| compound | symmetry | functional | calculated band gap [eV] |
|---|---|---|---|
| Rh$_6$Al$_2$B | Fm-3m, no. 225 | HSEsol+SOC | 0.0 |